First-principles data

Compound	Space group	Case	Functional	Remark	E_surf [J/m^2]
ordered In₀.₄Ga₀.₄Al₀.₂As	#160	(112̄0) facet, 6.3-Å-thick slab	DFT-PBE	-	0.53
NiCuAl	#107	(100) facet, 5.8-Å-thick slab	DFT-PBE	doubtful: it includes the strain energy of another functional's geometry	1.81
Ga₃AsBi₂	#44	(010) facet, 19.4-Å-thick slab	PET-MAD-S 1.6 (machine-learned potential)	-	0.36
W2Mo	Fmmm	(001) surface, 20.0 Å film	DFT-PBE	doubtful: it includes the strain energy of another functional's geometry	3.14
Hg₂ZnSeTe₂	#44	(100) facet, 6.6-Å-thick slab	PET-MAD-S 1.6 (machine-learned potential)	-	0.25
AgCoAl	#107	(100) facet, 7.2-Å-thick slab	DFT-r2SCAN	-	2.02
Hf₅CN₄	#87	(110) facet, 20.4-Å-thick slab	PET-OMAD-S (machine-learned potential)	-	2.16
B20 RhSn	-	(001) facet, 7.6-Å-thick slab	PW91	doubtful: it includes the strain energy of another functional's geometry	0.81
Al₂Cu	#164	(101̄0) facet, 9.8-Å-thick slab	EAM (force field)	-	1.24
AuCuSnBi	#156	(112̄0) facet, 8.9-Å-thick slab	DFT-PBE	-	0.55
GaAlP2	R3m	(11-20) surface, 3.9 Å film	DFT-PBEsol	-	0.76
rock-salt cadmium telluride	#225	(110) facet, 10.7-Å-thick slab	DFT-PBE	-	0.33
nickel diarsenide	#15	(001) facet, 7.9-Å-thick slab	DFT-PBE	doubtful: it includes the strain energy of another functional's geometry	0.90
ZnPbNP	#156	(112̄0) facet, 3.8-Å-thick slab	SevenNet-l3i5 (machine-learned potential)	-	0.33
ordered Sn₀.₅Si₀.₅O₂	#65	(010) facet, 6.5-Å-thick slab	DFT-PBE	-	0.86
SnHfO₄	#65	(100) facet, 6.8-Å-thick slab	DFT-r2SCAN	-	1.04